Si-doped m-ZrO2 (P21/c), 6.25 cat% Si, film constrained in plane to the (111) net of the polar phase, biaxially strained by 0%, own lowest-energy orientation, alloy modeled by one Zr30Si2O64 SQS by r2SCAN+rVV10 (remark: the monoclinic phase is strongly distorted) → mean Bader net atomic charge on silicon 3.29 e, mean Bader net atomic charge on zirconium 2.69 e, mean Bader net atomic charge on oxygen -1.36 e
polar orthorhombic (Pca21) Hf0.5Zr0.5O2 with Si on 6.25% of the cation sites, (001) film at -3% biaxial strain, one quasi-random Hf15Zr15Si2O64 cell by r2SCAN+rVV10 → mean Bader net atomic charge on silicon 3.29 e, mean Bader net atomic charge on hafnium 2.72 e, mean Bader net atomic charge on zirconium 2.69 e, mean Bader net atomic charge on oxygen -1.37 e
Si-doped tetragonal HfO2 (P42/nmc) with 6.25% of the cation sites substituted, film constrained in plane to the (111) net of the polar phase, biaxially strained by -2%, own lowest-energy orientation, alloy modeled by one Hf30Si2O64 SQS by r2SCAN+rVV10 (remark: the tetragonal cell is distorted, and is tetragonal only on average) → mean Bader net atomic charge on silicon 3.31 e, mean Bader net atomic charge on hafnium 2.73 e, mean Bader net atomic charge on oxygen -1.38 e
antipolar orthorhombic (Pbca) HfO2 where Si occupies 3.12% of the cation sites and uncompensated vacancies occupy 3.12% of the O sites, 0 GPa, Hf31SiO62 quasirandom supercell, single configuration by r2SCAN+rVV10 → mean Bader net atomic charge on silicon 0.84 e, mean Bader net atomic charge on hafnium 2.71 e, mean Bader net atomic charge on oxygen -1.37 e